alpha-Al2O3 (R-3c), Mn migration by the interstitial mechanism, path: the lowest for long-range travel within one plane, charge +1
functional: PBEsol
remark: a change of spin could lower the barrier; a rival form or path lies close; the supercell may bias an open shell's anisotropy; not checked against measurements
slope of migration energy vs. tensile biaxial strain in the (001) plane: -171 meV/%
(∂E_m/∂ε)_min over orientations, uniaxial stress along [100], tension positive: -138 meV/%
highest change in migration barrier per unit tensile strain over all orientations, uniaxial stress along [100]: -10 meV/%